DFT results

rev-vdW-DF2 gives an ordered monolayer of the phosphonic acid C10H6F17O3P (R-PO(OH)2 → RPO3H* + H*, R = 1H,1H,2H,2H-perfluorodecyl, H* on a surface anion) on bare hexagonal La2O3(0001) (grafting density 3.74 molecules/nm², 2 per simulation cell) (remark: not checked against measurements; protons moved, so the layer isn't quite the equation's product; includes a rearrangement of the surface) an energy change per molecule on reaction of the gas with the uncoated surface (negative if energy is released) of -4.06 eV and an areal reaction energy ΔE/A (uncoated surface and gas as reference, ΔE < 0 favorable) of -15.2 eV/nm².
rev-vdW-DF2 predicts that an ordered monolayer of the phosphonic acid C11H23O3P (R-PO(OH)2 → RPO3H* + ½ H2, R = undec-10-enyl) on bare Pt(111) (4.28 molecules per nm², 2 per cell) (remark: not checked against measurements) has an energy change per molecule on reaction of the gas with the uncoated surface (negative if energy is released) of -1.59 eV, an areal reaction energy ΔE/A (uncoated surface and gas as reference, ΔE < 0 favorable) of -6.8 eV/nm² and a bare-surface work function Φ0 of 5.99 eV.